| Compound | Space group | System | Functional | Remark | Result |
|---|---|---|---|---|---|
| non-crystalline InGaZnO4 formed by cooling at 3 kelvin per picosecond | - | O atom (bonded to 1 In, 1 Ga and 1 Zn; 2.82 Å from the defect) at an O vacancy holding one H (charge -1; as H on metal; the missing O was bonded to 1 In, 1 Ga and 1 Zn; nearest metals Zn at 1.7 Å, In at 2.0 Å, Ga at 2.6 Å, Ga at 3.4 Å and Ga at 3.6 Å) | LAK on r²SCAN geometries | such values missed their lab check; a learned potential made the glass; metals trap two of the electrons, and in HSE06 such forms are almost never as stable as charge +1 | nuclear quadrupole coupling constant C_Q of ¹⁷O 3.61 MHz |
| ScN (scandium nitride) | Fm-3m, No. 225 | pure shear stress on the (110) plane in the [1-10] direction | RPBE | not checked against measurements; in r2SCAN an instability sets in before the peak | engineering shear strain γ at the ideal shear strength 24.5 % |
| a-GaZnO (Ga:Zn = 1:2) | - | O atom (bonded to 1 Ga and 3 Zn; 2.99 Å from the defect) at an O vacancy holding two H (charge +2; as one H on metal and a hydroxyl; the missing O was bonded to 1 Ga and 3 Zn; nearest metals Zn at 1.7 Å, Zn at 2.0 Å, Zn at 2.9 Å, Ga at 3.0 Å and Zn at 3.1 Å) | HSE06 on r²SCAN geometries | such values missed their lab check; a learned potential made the glass; includes a lasting rearrangement of the glass; the sign means little, as η is near 1 | nuclear quadrupole coupling constant C_Q of ¹⁷O -3.64 MHz |
| diamond cubic silicon | Fd-3m, No. 227 | Sb_Si–Pt_Si pair, charge 0, spin 1/2, about Cs symmetry, nucleus: Si with 1 Pt at 2.30 Å and 3 Si at 2.32 to 2.41 Å, 2.3 Å from the atom with the most spin, mean of 2 alike | r²SCAN on HSE06 geometries | - | net unpaired spin inside the atomic Voronoi polyhedron 0.054 electrons |
| α-quartz SiO2 | P3221 | C on Si's site next to a vacancy of O, net spin 1 μB at charge -1 and 0 μB at charge -2 | HSE06 hybrid DFT | it has rearranged away from the named sites; such barriers missed their lab check, and real ones can be far lower | classical electron capture barrier at charge -1 from the configuration coordinate diagram 0.20 eV; Marcus barrier for electron capture in charge state -1 0.20 eV |
| BN | F-43m | vanadium (V, which isn't a vacancy) on B's site, charge +1, spin 1/2, about D2d symmetry, nucleus: B with 4 N at 1.55 to 1.57 Å, 4.44 Å from the atom with the most spin, mean of 8 alike | r²SCAN on HSE06 geometries | in a test radical the isotropic part was over 25% off the all-electron value | a_iso(¹¹B) 0.34 MHz; A_dip(¹¹B) (A∥ = A_iso + 2A_dip) 0.28 MHz |
| amorphous HfO2 on amorphous Al2O3 | - | O atom (bonded to 1 Al at 1.80 Å and 2 Hf at 2.08 to 2.24 Å; 2.4 Å from the defect's centre; 0.8 Å into the amorphous HfO2 from the interface) at interstitial H (charge -1; 0.2 Å into the amorphous HfO2 from the interface) in a stack | HSE06 ΔSCF | atoms' shifts narrowly missed their lab check; one small model of the interface; includes a wider rearrangement of the stack | ΔE_B(O 1s) referenced to the average line position inside the a-HfO2 layer without the defect 0.02 eV |
| zinc blende ZnO with Na on 8.33% of the cation sites and Ga on 8.33% of the cation sites | - | stress-free, one quasi-random Zn40Na4Ga4O48 cell | r²SCAN+rVV10 | not checked against measurements | total energy relative to the wurtzite structure 3.2 meV per formula unit |
| substrate-free Hf0.5Zr0.5O2 film with a thickness of 6 cation layers, cut parallel to the (010) plane of the polar Pca21 crystal | - | P along the c axis, layer-ordered Hf/Zr with one cation species per plane, (2×1) in-plane cell, bare surfaces, 2 La on Hf sites and 1 O vacancy per 53 Å², dopants at the film centre | r²SCAN+rVV10 | not checked against measurements; the doped film is only metastable | mean effective coordination number (ECoN) of La 7.55; average bond length around lanthanum 2.423 Å; average net Bader charge per La atom 2.15 e; La–La NN distance 4.83 Å; distance from the O vacancy to the nearest La atom 2.09 Å; average change in bond vectors far from the dopants 0.06 Å |
| amorphous In-Ga-Zn-O (In:Ga:Zn = 1:1:4) | - | Zn atom (bonded to 4 O at 1.91 to 2.14 Å), non-defective cell, melt-quench realization 6 | r²SCAN with semicore states | such values missed their lab check; a learned potential made the glass | ⁶⁷Zn quadrupolar coupling constant C_Q -22.1 MHz |
| Al4Sb3As | P-43m | Rh on Al's site, an ordered alloy | DD-RSH-CAM | spin-orbit coupling matters here, and is left out; less sure for a partly filled d or f shell; a charge may not be stable | double acceptor level (−1/−2) above E_v 1.30 eV; double acceptor level (−1/−2) below E_c 0.17 eV |
| Ge(110) covered with hydrogen except at the reacting site | - | band of the rock of SiH2 bonded to Ge and Si (mixed with the rock of SiH3 bonded to Si; one mode per cell) at the reacting site after the step Si2H6(g) → Si2H5* + H* (at two bonded surface atoms (bare Ge and bare Ge)), computational cell 1.4 nm² in area | r²SCAN+rVV10 | not checked against measurements; the product may have lower forms; less sure, as it couples to atoms that were held | per-cell infrared absorption intensity for light polarized normal to the surface 0.4 km/mol |
| substrate-free Hf0.5Zr0.5O2 film with a thickness of 8 cation layers, cut parallel to the (011) plane of the polar Pca21 crystal | - | clean slab, biaxial strain of +1.5%, polar axis along c, alternating Hf/Zr layers | one-shot HSE06 on r²SCAN+rVV10 orbitals and geometries | not checked against measurements | energy of the corresponding bulk at the same strain with respect to unstrained monoclinic (P21/c) bulk 82.8 meV per cation |
| H-terminated diamond(111) with one H on each top C atom | - | reaction C-H* + ZnEt2 → C-ZnEt* + C2H6 (ligand exchange on a hydrogen-ended surface), slab model with a 0.88 nm² lateral cell | transition-state theory on r²SCAN+rVV10 | not checked against measurements | log10 of the rate in s⁻¹ per unoccupied site for gas-phase reactant at 1 Torr crossing the barrier at 100 °C -27.6; log10 of the rate in s⁻¹ per unoccupied site for gas-phase reactant at 1 Torr crossing the barrier at 200 °C -21.6; log10 of the rate in s⁻¹ per unoccupied site for gas-phase reactant at 1 Torr crossing the barrier at 300 °C -17.7; log10 of the rate in s⁻¹ per unoccupied site for gas-phase reactant at 1 Torr crossing the barrier at 400 °C -14.9; log10 k (s⁻¹) for barrier crossing from the adsorbed state, 100 °C -21.5; log10 k (s⁻¹) for barrier crossing from the adsorbed state, 200 °C -14.3 |
| O-vacancy defect near the Hf0.5Zr0.5O2(100) (orthorhombic)/Al2O3 (amorphous) interface | - | 1.9 Å from interface 2 in a-Al2O3, coordinated by 3 Al | r2SCAN meta-GGA | one site in one model; not converged with the cell's size; a lower structure may be missing; the same calculation in HSE06 missed its lab check | thermodynamic transition level (+2/0) with respect to the valence band maximum of orthorhombic Hf0.5Zr0.5O2 3.05 eV |
| polar orthorhombic (Pca21) HfO2 with Gd on 6.25% of the cation sites and compensating vacancies on 1.56% of the O sites | - | (001) film at 0% biaxial strain, one quasi-random Hf30Gd2O63 cell, lowest unconstrained path found for polarization reversal in 32 formula units | r²SCAN+rVV10 | 4f levels left out | transition-state volume per cation 33.66 Å³; calculated VBM–CBM gap (at the transition state) 4.15 eV |
| neutral-water cleavage of the Si-Si bond in Si(OH)3-Si(OH)3, a cluster model for silicon, in the aqueous phase | - | 3 additional explicit water molecules, pure water, associative pathway, not the lowest one found | LC-ωPBE-D3(BJ)/SMD//B3LYP-D4 | this method missed its lab check | effective activation Gibbs energy at 25 °C (maximum rise above the lowest preceding minimum, reactants included) 136.6 kJ/mol |
| amorphous HfO2 with 6.7 F per nm² | - | C atom (bonded to 3 H and Si; one of 3 alike) of intact adsorbed SiMe3Cl, coverage 0.84 per nm² | r²SCAN ΔSCF on r²SCAN+rVV10 geometries | not checked against measurements; one small patch, and a learned potential made the glass; the surface is metastable, as it has a lower form | C 1s binding energy shift relative to C bonded to 3 H and one Si in gas-phase SiMe3Cl 0.31 eV; ΔBE_initial(C 1s) vs. C bonded to 3 H and Si in gas-phase SiMe3Cl 1.10 eV; final-state component of the C 1s XPS shift relative to C with 3 H and Si neighbors in gaseous chlorotrimethylsilane -0.79 eV |
| a-InGaO (In:Ga = 1:2) | - | Ga atom (bonded to 4 O; 2.79 Å from the defect) at an O vacancy holding two H (charge +2; as one H on metal and a hydroxyl; the missing O was bonded to 3 Ga; nearest metals Ga at 1.8 Å, Ga at 2.3 Å, Ga at 2.7 Å, Ga at 3.0 Å and Ga at 3.0 Å) | LAK on r²SCAN geometries | such values missed their lab check; a learned potential made the glass | quadrupole interaction constant C_Q of the ⁷¹Ga nucleus -19.6 MHz |
| exchange reaction TaH3Cl2(g) + SiH4(g) → TaH4Cl(g) + SiH3Cl(g) | - | - | r²SCAN-D4//ωB97X-D3(BJ) | not checked against measurements; the saddle lies below the separated products | enthalpy barrier at 298 K with respect to the free reactants on the singlet potential energy surface 74.1 kJ/mol |
| five-coordinate site of α-AlF3(01-12) | - | ligand transfer F* + BCl3 → Cl* + BFCl2, which hands Cl to a top Al atom (originally bonded to 5 F; already with 2 Cl in place of as many F), periodic surface cell, 1.92 nm² in area | HSE06-D3(BJ)//r²SCAN+rVV10 | not checked against measurements; other bonds change too; the ligand ends on another atom | energy of the separated products relative to the separated reactants -0.42 eV |
| Rh(CH2CHCH2)3(g) + 17/2 O3(g) → Rh(s) + 9 CO2(g) + 15/2 H2O(g) | - | - | rev-vdW-DF2 | this method missed its lab check, putting depositions too far uphill | electronic energy of reaction -65.59 eV; free energy of reaction, ΔG_r, at 200 °C and a partial pressure of 1 bar for each gas -69.79 eV; free energy of reaction, ΔG_r, at 300 °C and a partial pressure of 1 bar for each gas -70.75 eV; free energy of reaction, ΔG_r, at 400 °C and a partial pressure of 1 bar for each gas -71.69 eV |
| H2O adsorbed on Ru(0001) with a precoverage of 2.9 CH2CHCH2 nm⁻² | - | slab area 1.02 × 10⁻¹⁴ cm² per cell | rev-vdW-DF2 | - | maximum O–H bond distance in the adsorbate 0.99 Å |
| Mn substituting for Si at the coincidence interface of tetragonal MoSi2(110) with Ta-terminated WC-type TaN(0001) | - | one solute atom per 0.71 nm², matched at 4:9 surface cells, rotated by 0.1°, TaN strained by 2.8% and 2.5% | r2SCAN meta-GGA | this method missed its lab check; an idealized interface, with no sites tried inside the TaN; the host has moments that may be an artifact; the conductor would break within itself first | ΔW_sep per solute atom (Rice-Wang), solute on the TaN fracture surface, negative for embrittlement 0.65 eV; change in ideal work of separation per unit area on solute segregation, solute remaining on the TaN surface 0.15 J m⁻² |